Calculated properties

compound	space group	method	result
WNiP	P-62m	r2SCAN	unscreened plasma energy of free electrons 2.86 eV; sunlight absorbed by an opaque piece 47 %; daylight through a 10 nm film 26 %; mean interband ε2 from 800 to 2500 nm 37
La8RhIn2	C2/m	r2SCAN	unscreened plasma energy of free electrons 2.32 eV; least unscreened plasma energy over polarisations 1.83 eV; lowest plasmon 11.12 eV; plasmonic quality −ε1/ε2 at 633 nm 0.21; sunlight absorbed by an opaque piece 38 %; daylight through a 10 nm film 20 %
Sc2PdGe	Fm-3m	r2SCAN	unscreened plasma energy of free electrons 4.10 eV; lowest plasmon 13.73 eV; sunlight absorbed by an opaque piece 51 %; daylight through a 10 nm film 40 %; mean interband ε2 from 800 to 2500 nm 24
Y3Pd2Au3	P-62m	r2SCAN	unscreened plasma energy of free electrons 3.85 eV; least unscreened plasma energy over polarisations 3.67 eV; lowest plasmon 11.39 eV; plasmonic quality −ε1/ε2 at 633 nm 0.41; sunlight absorbed by an opaque piece 41 %; daylight through a 10 nm film 39 %
BaCa2LaNi	P4/mmm	r2SCAN	unscreened plasma energy of free electrons 2.41 eV; least unscreened plasma energy over polarisations 2.25 eV; lowest plasmon 9.56 eV; plasmonic quality −ε1/ε2 at 633 nm 0.17; sunlight absorbed by an opaque piece 43 %; daylight through a 10 nm film 34 %
Ca5Rh2Sn	I4/mcm	r2SCAN	unscreened plasma energy of free electrons 1.58 eV; least unscreened plasma energy over polarisations 1.02 eV; lowest plasmon 10.22 eV; sunlight absorbed by an opaque piece 48 %; daylight through a 10 nm film 29 %; width of hyperbolic range 0.00 eV
antiperovskite Ti3AlC	-	r2SCAN	unscreened plasma energy of free electrons 3.13 eV; lowest plasmon 17.05 eV; sunlight absorbed by an opaque piece 50 %; daylight through a 10 nm film 15 %; mean interband ε2 from 800 to 2500 nm 19
CaHfBi2	R3m	r2SCAN+rVV10	unscreened plasma energy of free electrons 2.79 eV; least unscreened plasma energy over polarisations 2.69 eV; lowest plasmon 14.00 eV; sunlight absorbed by an opaque piece 56 %; daylight through a 10 nm film 38 %; width of hyperbolic range 0.00 eV
HfZrCu4Al2	P-6m2	r2SCAN	unscreened plasma energy of free electrons 3.76 eV; least unscreened plasma energy over polarisations 3.66 eV; lowest plasmon 14.77 eV; sunlight absorbed by an opaque piece 49 %; daylight through a 10 nm film 21 %; width of hyperbolic range 0.00 eV
Rh2AgSn4	R-3m	r2SCAN	unscreened plasma energy of free electrons 5.69 eV; least unscreened plasma energy over polarisations 3.38 eV; lowest plasmon 14.14 eV; plasmonic quality −ε1/ε2 at 633 nm 0.21; sunlight absorbed by an opaque piece 38 %; daylight through a 10 nm film 30 %
Sr2AgIn2	C2/m	r2SCAN	unscreened plasma energy of free electrons 2.69 eV; least unscreened plasma energy over polarisations 1.93 eV; lowest plasmon 10.05 eV; plasmonic quality −ε1/ε2 at 633 nm 0.35; sunlight absorbed by an opaque piece 41 %; daylight through a 10 nm film 34 %
In2GaSn3	C2/m	r2SCAN	unscreened plasma energy of free electrons 7.18 eV; least unscreened plasma energy over polarisations 7.06 eV; lowest plasmon 12.72 eV; plasmonic quality −ε1/ε2 at 633 nm 2.6; sunlight absorbed by an opaque piece 11 %; daylight through a 10 nm film 16 %
ZrNi5Sb	P4/mmm	r2SCAN	unscreened plasma energy of free electrons 2.21 eV; least unscreened plasma energy over polarisations 1.89 eV; lowest plasmon 15.47 eV; plasmonic quality −ε1/ε2 at 633 nm 0.33; sunlight absorbed by an opaque piece 38 %; daylight through a 10 nm film 15 %
Cr3FeAl2	P4mm	r2SCAN	unscreened plasma energy of free electrons 1.76 eV; least unscreened plasma energy over polarisations 1.56 eV; lowest plasmon 17.89 eV; sunlight absorbed by an opaque piece 47 %; daylight through a 10 nm film 20 %; width of hyperbolic range 0.00 eV
La2Cu5Zn12	R-3m	r2SCAN	unscreened plasma energy of free electrons 4.14 eV; least unscreened plasma energy over polarisations 3.83 eV; lowest plasmon 12.43 eV; plasmonic quality −ε1/ε2 at 633 nm 0.43; sunlight absorbed by an opaque piece 30 %; daylight through a 10 nm film 23 %
LaMgPdGa2	Imm2	r2SCAN	unscreened plasma energy of free electrons 4.43 eV; least unscreened plasma energy over polarisations 4.34 eV; lowest plasmon 12.65 eV; plasmonic quality −ε1/ε2 at 633 nm 0.26; sunlight absorbed by an opaque piece 40 %; daylight through a 10 nm film 26 %